Simulation summary

* SiHCl3 on the Si-terminated (10-12) surface of NbSi2 precovered with 6.5 Br/nm², slab cell with a surface area of 1.53 nm²: RPBE//rev-vdW-DF2 (remark: the same calculation in rev-vdW-DF2 missed its lab check on clean surfaces; the surface itself rearranges) adsorption energy E_ads (negative = bound) 0.22 eV
* cubic MgO (magnesium oxide) [Fm-3m, #225], defect pair of lithium incorporated on the magnesium sublattice and gallium incorporated on the magnesium sublattice (LiMg–GaMg), charge +1, spin 1/2, about Cs symmetry, nucleus: O with 6 Mg at 2.08 to 2.15 Å, 2.92 Å from the atom with the most spin, mean of 2 alike: r2SCAN on HSE06 geometries (remark: HSE06, which gave the structure, may spread the hole too far) nuclear quadrupole coupling constant of ¹⁷O -0.88 MHz, ∫(ρ↑ − ρ↓) dV over the atom's Voronoi cell 0.046 electrons
* (111) face of bare iridium, ordered monolayer of the thiol C11H22S (R-SH → RS* + ½ H2, R = undec-10-enyl), packing density 4.49 molecules/nm², 2 per supercell: optB88-vdW on rev-vdW-DF2 geometries (remark: this kind of calculation missed its lab check; such changes were mostly too negative; noisy by about 0.05 eV) work function change upon coating -1.75 eV
* bare Cu(111), Si atom (bonded to 4 O) of intact adsorbed Si(OEt)4, coverage 0.67 per nm²: RPBE ΔSCF on r2SCAN+rVV10 geometries (remark: not checked against measurements) core-level Si 2p3/2 binding-energy shift (relative to Si bonded to 4 O in gaseous Si(OEt)4, after adding the adsorbate-free surface's work function) 0.21 eV